1. monoclinic GeSi2 (C2/m), -3% biaxial strain in the (001) plane: GGA-PBEsol volume 20.1 Å³/atom
2. trigonal AgCu2Al (P3m1), at 2.5 GPa: SevenNet-l3i5 (machine-learned potential) volume 13.8 Å³/atom
3. Ni4SiGe3 (Cm): optB88-vdW density of states within about 0.2 eV of the Fermi level 0.360 states/eV per atom
4. CoCu3 (P-6m2): EAM (force field) lowest optical phonon at the zone centre (negative if imaginary) 72.36 cm⁻¹
5. HfNBr, sheet, +3% biaxial strain in its plane: GGA-PBEsol ionization potential 6.30 eV
6. Ir2PtRuSi4 (Pm): SevenNet-l3i5 (machine-learned potential) lowest optical phonon at the zone centre (negative if imaginary) 59.87 cm⁻¹
7. Ca2SnTiO6 (Pmm2): DFT-LDA hole mass (harmonic mean over directions) 1.661 m_e
8. orthorhombic PbTiO3 (Amm2), +0.75% biaxial strain in the (001) plane: SevenNet-l3i5 (machine-learned potential) lowest optical phonon at the zone centre (negative if imaginary) 53.41 cm⁻¹
9. SnSi2O6 (C222): GGA-PBEsol lattice constant a 5.217 Å, lattice constant b 9.534 Å, lattice constant c 5.869 Å, density 3.081 g/cm³, mean distance to the nearest neighbour 1.653 Å, shortest distance from O to its first shell of neighbours 1.615 Å
10. monoclinic Ge4S2SeTe (Pm), +2% biaxial strain in the (001) plane: rev-vdW-DF2 volume 24.4 Å³/atom
11. NbGe2 (I4/mmm): GGA-PBE density of states within about 0.2 eV of the Fermi level 0.325 states/eV per atom, mean Fermi velocity 6.785 10⁵ m/s
12. ZnSnO2 (P4mm): PBE+D3(BJ)+U static dielectric constant 11.6
13. rhombohedral ScInGa2O6 (R3): GGA-PBEsol electron effective mass 0.29 m_e
14. monoclinic In2GaSe2S (Cm), +2.4% biaxial strain in the (100) plane, other dimensions held: PBE+D3(BJ) energy relative to the unstrained cell 5.388 meV/atom, mean in-plane stress, positive in tension 1.460 GPa
15. H2FeO2, two-dimensional (2D) nanosheet, -1% biaxial strain in its plane: r²SCAN lowest optical phonon at the zone centre (negative if imaginary) 234.6 cm⁻¹
16. hexagonal ScGaO3 (P63/mmc): GGA-PBE electron effective mass 0.36 m_e
17. Ni3Sn2Sb2 (Cm), -1.6% biaxial strain in the (001) plane: GGA-PBEsol calculated band gap 0.00 eV
18. hexagonal Ru5Ir (P-6m2), +0.8% uniaxial strain along [1-100]: r²SCAN (remark: doubtful: the k-mesh, or the interpolation on it, may be too coarse) density of states within about 0.2 eV of the Fermi level 0.769 states/eV per atom
19. monoclinic Mn3GeO4 (Cm): rev-vdW-DF2 density 5.427 g/cm³, mean distance to the nearest neighbour 2.019 Å, lattice constant a 4.276 Å, lattice constant b 4.114 Å, lattice constant c 10.63 Å, β of the conventional cell 99.37 °
20. cubic V6GaSi (Pm-3): LAK density of states within about 0.2 eV of the Fermi level 1.593 states/eV per atom
21. ZrPtS2Se2, two-dimensional (2D) nanosheet, +1.5% biaxial strain in its plane: r²SCAN (remark: doubtful) ionization potential 5.89 eV
22. tetragonal Sc2InAlN4 (I-4m2): GGA-PBEsol electron effective mass 0.45 m_e
23. tetragonal MoNi (P4/mmm): PET-OMat-S (machine-learned potential) volume 13.1 Å³/atom
24. C15 ZrV2 (Fd-3m), -3.6% biaxial strain in the (001) plane, other dimensions held: r²SCAN mean distance to the nearest neighbour 2.648 Å, shortest distance from Zr to its first shell of neighbours 2.942 Å, longest distance from Zr to its first shell of neighbours 3.101 Å
25. SrCaNb2O6 (Fm-3m): GGA-PBEsol bulk modulus 191 GPa
26. rhombohedral PdCoNi6 (R-3m), at 5 GPa: vdW-DF-C09 magnetic moment 0.67 μB/atom
27. trigonal Pb2GeSe3 (P-3m1): GGA-PBEsol lattice constant a 4.168 Å, lattice constant c 10.32 Å, density 7.743 g/cm³, mean distance to the nearest neighbour 2.926 Å, shortest distance from Ge to its first shell of neighbours 2.829 Å, longest distance from Ge to its first shell of neighbours 2.829 Å
28. tetragonal Pb2BiNbO6 (P4/mmm): GGA-PBE volume 15.7 Å³/atom
29. monoclinic CoNi3Ge4 (Pm), -2% uniaxial strain along [001]: PET-OMat-S (machine-learned potential) volume 13.5 Å³/atom
30. tetragonal FeGe2 (P4/mmm): GGA-PBE density 7.549 g/cm³, mean distance to the nearest neighbour 2.492 Å, lattice constant a 2.858 Å, lattice constant c 5.417 Å, mean distance from the Ge site to its 5 nearest neighbours 2.494 Å [lab value: FeGe2 (tetragonal, I4/mcm): density = 7.7 g/cm³]
31. rhombohedral In4BAsSb4 (R3m): PET-OMAD-S (machine-learned potential) formation energy 0.15 eV/atom
32. trigonal InScO3 (P3m1), -2.4% biaxial strain in the (11-20) plane: r²SCAN energy relative to the unstrained cell 9.496 meV/atom, mean in-plane stress, positive in tension -5.123 GPa